Calculated properties

Ti6CoAu (space group I4/mmm) was studied in LDA (remark: doubtful: it includes the strain energy of another functional's geometry), where its formation energy equals -0.19 eV/atom. BaSn (space group P63/mmc) was studied in RPA@r2SCAN, where its formation energy equals -0.54 eV/atom. Within SevenNet-0 (machine-learned potential), Co₆Fe₅Mn (space group Cmmm) (remark: doubtful: it relaxed to a cell whose proportions differ from the given one's by over 8%) is found to have a formation energy of -0.05 eV/atom. As₂CdRb₂Zn (space group P4̄m2) was studied in SCAN, where its formation energy equals -0.46 eV/atom. AlAuMg₂Te₄ (space group I4̄2m) was studied in optPBE-vdW, where its formation energy equals -0.61 eV/atom. Ni₄PdPt₃ (space group P4mm) was studied in PBEsol, where its formation energy equals -0.05 eV/atom. Within r2SCAN, In₃Ti₂ (space group P4/m) is found to have a formation energy of -0.21 eV/atom. AgInMgRu (space group P4̄2m) was studied in PBEsol, where its formation energy equals -0.07 eV/atom. Within PBEsol, Al4P3As (space group R3m) is found to have a formation energy of -0.54 eV/atom. Within AM05, Sc2FeCo3 (space group R-3m) is found to have a formation energy of -0.33 eV/atom. Within PET-OMAD-S (machine-learned potential), As₃GaIn₄Sb₂ (space group Cm) is found to have a formation energy of -0.15 eV/atom. Br₃In₂Na (space group C2/c) (ordered C2 structure with 56% unlike-atom pairs) was studied in SevenNet-l3i5 (machine-learned potential), where its formation energy equals -1.04 eV/atom. Within OFR2, CrPt₆Tl (space group P4/mmm) is found to have a formation energy of -0.16 eV/atom. Au₂Si (space group Fm3̄m) was studied in r2SCAN, where its formation energy equals 0.04 eV/atom. GeN₂O₈Sr (space group C2/m) was studied in PBEsol, where its formation energy equals -0.95 eV/atom. Within GAM, Ca2Hf2S3O3 (space group Fmm2) (remark: doubtful: it includes the strain energy of another functional's geometry) is found to have a formation energy of -2.09 eV/atom.